Computed values

With DFT-r2SCAN, we obtain for Sr₂MnReN₄ (space group Pmmn) an electronic density of states at the Fermi level N(EF) of 0.22 per eV per atom.
Calculations on TiNbInC (space group P6̄m2) with DFT-r2SCAN yield an electronic density of states at the Fermi level N(EF) of 0.34 per eV per atom.
Calculations on Mg₈Pd₂Cu (space group C2/m) with DFT-r2SCAN yield an electronic density of states at the Fermi level N(EF) of 0.34 per eV per atom.
With r2SCAN+rVV10, we obtain for Sr2Al2Br (space group R-3m) an electronic density of states at the Fermi level N(EF) of 0.34 per eV per atom.
With DFT-r2SCAN, we obtain for Sc₅AsSe₄ (space group Immm) an electronic density of states at the Fermi level N(EF) of 0.54 per eV per atom.
With DFT-r2SCAN, we obtain for Ca₃Mg₂Ag₆ (space group Im3̄m) an electronic density of states at the Fermi level N(EF) of 0.41 per eV per atom.
With DFT-r2SCAN, we obtain for Mg2Rh3Sb (space group P-3m1) an electronic density of states at the Fermi level N(EF) of 0.35 per eV per atom.
With DFT-r2SCAN, we obtain for Y2Ru2B2C (space group C2/m) an electronic density of states at the Fermi level N(EF) of 0.35 per eV per atom.